Simulation summary

With DFT (PBEsol), we obtain for a neutral Sr-on-Ba antisite in BaSrSi [Pnma] (24-atom cell, from the pure elements) a formation energy of 0.03 eV.

With N12, we obtain for a neutral vacancy on the Hf sublattice (site 3 of 3) in Hf5In3 intermetallic [Cmmm] (Hf-rich case, periodic cell with 32 atoms) (remark: doubtful: it includes the strain energy of another functional's geometry) a formation energy of 2.23 eV.

With DFT (LDA), we obtain for neutral interstitial O in In6GaSb7 (indium gallium antimonide) [P1] (28-atom cell, chemical potentials of the pure elements) (remark: doubtful: it includes the strain energy of another functional's geometry) a formation energy of -1.71 eV.

Calculations on neutral antisite C on the Ge sublattice (site 2 of 3) in Ge3Si6C [Imm2] (50-atom cell, chemical potentials of the pure elements) with hybrid DFT (HSE06) (remark: doubtful: it includes the strain energy of another functional's geometry) yield a formation energy of 0.67 eV.

With DFT (PBEsol), we obtain for neutral antisite Sr on the Ba sublattice in Ba4SrAu2O8 (barium strontium gold oxide) [I4/mmm] (30-atom cell, chemical potentials of the pure elements) a formation energy of -0.22 eV.

With optPBE-vdW, we obtain for a neutral Ba vacancy in BaPtP2 [P2/m] (32-atom cell, from the pure elements) (remark: doubtful: it includes the strain energy of another functional's geometry) a formation energy of 3.23 eV.

With hybrid DFT (HSE06), we obtain for neutral antisite As on the P sublattice (site 3 of 6) in In4Al3P6As [P1] (28-atom cell, chemical potentials of the pure elements) (remark: doubtful: it includes the strain energy of another functional's geometry) a formation energy of 0.08 eV.

Calculations on a neutral vacancy on the Yb sublattice (12-fold site) in YbSi3 (ytterbium silicide) [I4/mmm] (Yb-rich case, periodic cell with 64 atoms) with DFT (r2SCAN) yield a formation energy of 3.09 eV.

Calculations on a neutral Ba vacancy (14-fold site) in Ba3Au [Cmcm] (24-atom cell, Au-rich) with r2SCAN+SOC (remark: doubtful: it includes the strain energy of another functional's geometry) yield a formation energy of 0.82 eV.

Calculations on a neutral B-on-P antisite (site 2 of 2) in B2NP [R3m] (32-atom cell, from the pure elements) with PET-OMat-S (machine-learned potential) yield a formation energy of 1.22 eV.

Calculations on the neutral Pd self-interstitial in YPd2Sn intermetallic [P63/mmc] (32-atom cell, chemical potentials of the pure elements) with SG4 (remark: doubtful: it includes the strain energy of another functional's geometry) yield a formation energy of -0.42 eV.

With DFT (r2SCAN), we obtain for a neutral vacancy on the Ir sublattice (next to 2 Ga and 10 Ir) in Ir2Ga intermetallic [P2/m] (Ga-rich case, periodic cell with 24 atoms) a formation energy of 1.26 eV.